Simulation summary

r²SCAN+rVV10 predicts that cubic Tl3VS4 in I-43m has a net moment of 0.00 μB/atom.
DFT (r2SCAN) predicts that hexagonal YPd3Be2 in P6/mmm has a density of 7.94 g/cm³, an energy above competing phases of 4 meV/atom, a cohesive energy of 4.72 eV/atom and a states at Fermi level of 0.33 per eV per atom.